[MN15] wolframite-type magnesium molybdate, Ag(Mo) center, 1 in 4: computed energy gap between occupied and unoccupied states = 2.785 eV, net μ_spin per cell = 1 Bohr magnetons, max. atomic spin moment m_s = 0.570 Bohr magnetons
[HSE] Cu2ZnSnSSe3 [P1], In(Sn) center, 1 in 4: computed energy gap between occupied and unoccupied states = 0.000 eV